Within WC, BaSrCaFeO5 [Imm2, No. 44] (remark: doubtful: the k-mesh, or the interpolation on it, may be too coarse) is found to have a net moment of 0.31 μB per atom.